ScBi2InO6 (R3, no. 146), substitutional Sn impurity at the Bi site (site 2 of 2), 1 in every 8 substituted by HSE → calculated largest gap near EF 1.392 eV, calculated HOMO-LUMO gap 1.369 eV, net spin magnetisation per cell 1 Bohr magnetons, largest on-site spin moment 0.210 Bohr magnetons
Cd2Zn3S4Se (Imm2, no. 44) by GGA-PBEsol → CBM effective mass 0.13 mₑ